When Al4Co2Ni3Pt3 (Pc) (2/2 superlattice) is calculated with GGA-PBEsol, the net magnetic moment μ is 0.2 μB per atom. When FeMnP4W2 (P-6m2) (2/2 superlattice) is calculated with WC, the net magnetic moment μ is 0.2 μB per atom.